Computed values

Within r²SCAN+rVV10, CrRhSe4 (space group C2/m) is found to have an intraband plasma frequency of 2.81 eV, an rms band velocity at the Fermi level of 3.23 ×10⁵ m/s, a λ × ρ0 of 21.9 ×10⁻¹⁶ Ω m², a lowest free-carrier plasma energy of 1.88 eV, a maximum Drude plasma frequency of 3.55 eV and a ρ0λ along the best axis of 14.0 ×10⁻¹⁶ Ω m². Within r²SCAN, Ga9In3Zn2 (space group Immm) is found to have an intraband plasma frequency of 6.66 eV, an rms band velocity at the Fermi level of 9.98 ×10⁵ m/s, a λ × ρ0 of 11.8 ×10⁻¹⁶ Ω m², a lowest free-carrier plasma energy of 6.14 eV, a maximum Drude plasma frequency of 7.52 eV and a ρ0λ along the best axis of 9.88 ×10⁻¹⁶ Ω m². Within r²SCAN, Al3Au4GaY2 (space group P-4m2) is found to have an intraband plasma frequency of 5.47 eV, an rms band velocity at the Fermi level of 7.41 ×10⁵ m/s, a λ × ρ0 of 12.7 ×10⁻¹⁶ Ω m², a lowest free-carrier plasma energy of 4.32 eV, a maximum Drude plasma frequency of 5.96 eV and a ρ0λ along the best axis of 10.8 ×10⁻¹⁶ Ω m². Within r²SCAN, B5Ir3W2 (space group Imm2) is found to have an intraband plasma frequency of 4.13 eV, an rms band velocity at the Fermi level of 5.14 ×10⁵ m/s, a λ × ρ0 of 15.8 ×10⁻¹⁶ Ω m², a lowest free-carrier plasma energy of 3.42 eV, a maximum Drude plasma frequency of 4.58 eV and a ρ0λ along the best axis of 13.8 ×10⁻¹⁶ Ω m². Sc5Ru4In (space group P4/mmm) was studied in r²SCAN, where its intraband plasma frequency equals 5.46 eV, its rms band velocity at the Fermi level equals 6.17 ×10⁵ m/s, its λ × ρ0 equals 10.6 ×10⁻¹⁶ Ω m², its lowest free-carrier plasma energy equals 4.46 eV, its maximum Drude plasma frequency equals 5.90 eV and its ρ0λ along the best axis equals 9.30 ×10⁻¹⁶ Ω m². A-site-ordered perovskite Cu3HoMn4O12 was studied in r²SCAN+U, where its intraband plasma frequency equals 2.04 eV, its rms band velocity at the Fermi level equals 3.35 ×10⁵ m/s, its λ × ρ0 equals 41.8 ×10⁻¹⁶ Ω m² and its current spin polarization equals 100 %. MnRhCuSn (space group F-43m) was studied in r²SCAN, where its intraband plasma frequency equals 6.28 eV, its rms band velocity at the Fermi level equals 7.28 ×10⁵ m/s, its λ × ρ0 equals 9.47 ×10⁻¹⁶ Ω m² and its current spin polarization equals 41 %. NbNiPd (space group Cmcm) was studied in r²SCAN, where its intraband plasma frequency equals 4.70 eV, its rms band velocity at the Fermi level equals 4.66 ×10⁵ m/s, its λ × ρ0 equals 10.9 ×10⁻¹⁶ Ω m², its lowest free-carrier plasma energy equals 3.51 eV, its maximum Drude plasma frequency equals 6.38 eV and its ρ0λ along the best axis equals 6.15 ×10⁻¹⁶ Ω m². Sb4PTe7 (space group P-3m1) was studied in r²SCAN+rVV10, where its intraband plasma frequency equals 2.00 eV, its rms band velocity at the Fermi level equals 3.56 ×10⁵ m/s, its λ × ρ0 equals 49.2 ×10⁻¹⁶ Ω m², its lowest free-carrier plasma energy equals 1.29 eV, its maximum Drude plasma frequency equals 2.27 eV and its ρ0λ along the best axis equals 40.5 ×10⁻¹⁶ Ω m². GaMgZn4 (space group F-43m) was studied in r²SCAN, where its intraband plasma frequency equals 8.10 eV, its rms band velocity at the Fermi level equals 12.0 ×10⁵ m/s and its λ × ρ0 equals 9.39 ×10⁻¹⁶ Ω m². Within r²SCAN, Ca5Ir19Si12 (space group P-62m) is found to have an intraband plasma frequency of 2.37 eV, an rms band velocity at the Fermi level of 3.41 ×10⁵ m/s, a λ × ρ0 of 31.8 ×10⁻¹⁶ Ω m², a lowest free-carrier plasma energy of 1.87 eV, a maximum Drude plasma frequency of 3.15 eV and a ρ0λ along the best axis of 18.7 ×10⁻¹⁶ Ω m². Ca2Pt4AlSi3 (space group P-4m2) was studied in r²SCAN, where its intraband plasma frequency equals 4.55 eV, its rms band velocity at the Fermi level equals 5.29 ×10⁵ m/s, its λ × ρ0 equals 13.0 ×10⁻¹⁶ Ω m², its lowest free-carrier plasma energy equals 2.67 eV, its maximum Drude plasma frequency equals 5.24 eV and its ρ0λ along the best axis equals 9.72 ×10⁻¹⁶ Ω m². Within r²SCAN, CaPt4Zn8 (space group I4/mmm) is found to have an intraband plasma frequency of 5.72 eV, an rms band velocity at the Fermi level of 7.63 ×10⁵ m/s, a λ × ρ0 of 12.2 ×10⁻¹⁶ Ω m², a lowest free-carrier plasma energy of 4.50 eV, a maximum Drude plasma frequency of 6.24 eV and a ρ0λ along the best axis of 10.3 ×10⁻¹⁶ Ω m². Within r²SCAN+rVV10, CaInLa2O (space group P4/mmm) is found to have an intraband plasma frequency of 2.96 eV, an rms band velocity at the Fermi level of 4.18 ×10⁵ m/s, a λ × ρ0 of 25.1 ×10⁻¹⁶ Ω m², a lowest free-carrier plasma energy of 2.41 eV, a maximum Drude plasma frequency of 3.19 eV and a ρ0λ along the best axis of 22.1 ×10⁻¹⁶ Ω m². Within r²SCAN, GaNb2Ti (space group P4/mmm) is found to have an intraband plasma frequency of 4.72 eV, an rms band velocity at the Fermi level of 3.86 ×10⁵ m/s, a λ × ρ0 of 9.32 ×10⁻¹⁶ Ω m², a lowest free-carrier plasma energy of 3.62 eV, a maximum Drude plasma frequency of 5.18 eV and a ρ0λ along the best axis of 8.04 ×10⁻¹⁶ Ω m². Within r²SCAN, Al5Hf6Nb (space group Cmmm) is found to have an intraband plasma frequency of 2.64 eV, an rms band velocity at the Fermi level of 3.00 ×10⁵ m/s, a λ × ρ0 of 22.4 ×10⁻¹⁶ Ω m², a lowest free-carrier plasma energy of 2.39 eV, a maximum Drude plasma frequency of 2.85 eV and a ρ0λ along the best axis of 19.6 ×10⁻¹⁶ Ω m². Within r²SCAN, Au4MgZn3 (space group P4/mmm) is found to have an intraband plasma frequency of 8.63 eV, an rms band velocity at the Fermi level of 14.2 ×10⁵ m/s, a λ × ρ0 of 9.53 ×10⁻¹⁶ Ω m², a lowest free-carrier plasma energy of 8.33 eV, a maximum Drude plasma frequency of 8.77 eV and a ρ0λ along the best axis of 9.22 ×10⁻¹⁶ Ω m². Ge2HfNi4Sc2Si2 (space group Immm) was studied in r²SCAN, where its intraband plasma frequency equals 2.75 eV, its rms band velocity at the Fermi level equals 2.73 ×10⁵ m/s, its λ × ρ0 equals 20.8 ×10⁻¹⁶ Ω m², its lowest free-carrier plasma energy equals 2.31 eV, its maximum Drude plasma frequency equals 3.39 eV and its ρ0λ along the best axis equals 16.7 ×10⁻¹⁶ Ω m². AsIr4La2P3 (space group P-4m2) was studied in r²SCAN, where its intraband plasma frequency equals 3.22 eV, its rms band velocity at the Fermi level equals 4.21 ×10⁵ m/s, its λ × ρ0 equals 21.1 ×10⁻¹⁶ Ω m², its lowest free-carrier plasma energy equals 2.37 eV, its maximum Drude plasma frequency equals 3.58 eV and its ρ0λ along the best axis equals 17.1 ×10⁻¹⁶ Ω m². PrCuSn (space group P63/mmc) was studied in r²SCAN, where its intraband plasma frequency equals 2.66 eV, its rms band velocity at the Fermi level equals 5.30 ×10⁵ m/s, its λ × ρ0 equals 40.7 ×10⁻¹⁶ Ω m², its lowest free-carrier plasma energy equals 1.76 eV, its maximum Drude plasma frequency equals 3.01 eV and its ρ0λ along the best axis equals 33.3 ×10⁻¹⁶ Ω m². InSr2Zn5 (space group Cmcm) was studied in r²SCAN, where its intraband plasma frequency equals 3.50 eV, its rms band velocity at the Fermi level equals 4.52 ×10⁵ m/s, its λ × ρ0 equals 20.1 ×10⁻¹⁶ Ω m², its lowest free-carrier plasma energy equals 2.57 eV, its maximum Drude plasma frequency equals 4.30 eV and its ρ0λ along the best axis equals 13.8 ×10⁻¹⁶ Ω m². Within r²SCAN, IrSbV6 (space group Pm-3) is found to have an intraband plasma frequency of 2.42 eV, an rms band velocity at the Fermi level of 1.79 ×10⁵ m/s and a λ × ρ0 of 16.1 ×10⁻¹⁶ Ω m². Ga3PtSc2 (space group Pmm2) was studied in r²SCAN, where its intraband plasma frequency equals 4.45 eV, its rms band velocity at the Fermi level equals 5.30 ×10⁵ m/s, its λ × ρ0 equals 14.2 ×10⁻¹⁶ Ω m², its lowest free-carrier plasma energy equals 2.74 eV, its maximum Drude plasma frequency equals 6.03 eV and its ρ0λ along the best axis equals 8.19 ×10⁻¹⁶ Ω m². Ge2NbTaY2 (space group P-4m2) was studied in r²SCAN, where its intraband plasma frequency equals 3.35 eV, its rms band velocity at the Fermi level equals 5.51 ×10⁵ m/s, its λ × ρ0 equals 25.7 ×10⁻¹⁶ Ω m², its lowest free-carrier plasma energy equals 2.02 eV, its maximum Drude plasma frequency equals 3.84 eV and its ρ0λ along the best axis equals 20.2 ×10⁻¹⁶ Ω m². Within r²SCAN, Co9NdSi4 (space group I4/mcm) is found to have an intraband plasma frequency of 2.29 eV, an rms band velocity at the Fermi level of 2.66 ×10⁵ m/s, a λ × ρ0 of 29.0 ×10⁻¹⁶ Ω m², a lowest free-carrier plasma energy of 2.24 eV, a maximum Drude plasma frequency of 2.39 eV and a ρ0λ along the best axis of 26.9 ×10⁻¹⁶ Ω m². Within r²SCAN, CoLa3Zn (space group C2/m) is found to have an intraband plasma frequency of 2.16 eV, an rms band velocity at the Fermi level of 2.69 ×10⁵ m/s, a λ × ρ0 of 30.5 ×10⁻¹⁶ Ω m², a lowest free-carrier plasma energy of 1.85 eV, a maximum Drude plasma frequency of 2.34 eV and a ρ0λ along the best axis of 27.1 ×10⁻¹⁶ Ω m². Within r²SCAN+rVV10, Ba2GeSbSe5 (space group Cmc21) is found to have an intraband plasma frequency of 2.17 eV, an rms band velocity at the Fermi level of 8.79 ×10⁵ m/s, a λ × ρ0 of 107 ×10⁻¹⁶ Ω m², a lowest free-carrier plasma energy of 0.13 eV, a maximum Drude plasma frequency of 3.75 eV and a ρ0λ along the best axis of 36.2 ×10⁻¹⁶ Ω m². Within r²SCAN+rVV10, AsP (space group P-3m1) is found to have an intraband plasma frequency of 0.75 eV, an rms band velocity at the Fermi level of 2.94 ×10⁵ m/s, a λ × ρ0 of 273 ×10⁻¹⁶ Ω m², a lowest free-carrier plasma energy of 0.70 eV, a maximum Drude plasma frequency of 0.85 eV and a ρ0λ along the best axis of 214 ×10⁻¹⁶ Ω m². Within r²SCAN, PdSiY (space group Pmmn) is found to have an intraband plasma frequency of 3.09 eV, an rms band velocity at the Fermi level of 4.80 ×10⁵ m/s, a λ × ρ0 of 26.2 ×10⁻¹⁶ Ω m², a lowest free-carrier plasma energy of 2.54 eV, a maximum Drude plasma frequency of 3.88 eV and a ρ0λ along the best axis of 17.0 ×10⁻¹⁶ Ω m². Within r²SCAN, Au2CaGa2 (space group P4/nmm) is found to have an intraband plasma frequency of 5.41 eV, an rms band velocity at the Fermi level of 7.91 ×10⁵ m/s, a λ × ρ0 of 13.7 ×10⁻¹⁶ Ω m², a lowest free-carrier plasma energy of 3.13 eV, a maximum Drude plasma frequency of 6.25 eV and a ρ0λ along the best axis of 10.2 ×10⁻¹⁶ Ω m². Pd3RuY4 (space group P4/mmm) was studied in r²SCAN, where its intraband plasma frequency equals 4.98 eV, its rms band velocity at the Fermi level equals 6.83 ×10⁵ m/s, its λ × ρ0 equals 14.1 ×10⁻¹⁶ Ω m², its lowest free-carrier plasma energy equals 4.62 eV, its maximum Drude plasma frequency equals 5.62 eV and its ρ0λ along the best axis equals 11.4 ×10⁻¹⁶ Ω m². Within r²SCAN, FeNbTi3 (space group C2/m) is found to have an intraband plasma frequency of 1.87 eV, an rms band velocity at the Fermi level of 1.65 ×10⁵ m/s, a λ × ρ0 of 25.3 ×10⁻¹⁶ Ω m², a lowest free-carrier plasma energy of 1.50 eV, a maximum Drude plasma frequency of 2.06 eV and a ρ0λ along the best axis of 20.5 ×10⁻¹⁶ Ω m².